DFT results

We ran PET-OMAD-S (machine-learned potential) on AlGaN2 in Cm and found that its B0 is 189 GPa.
We ran GGA-PBEsol on La2NiAg in P4/mmm and found that its B0 is 63 GPa.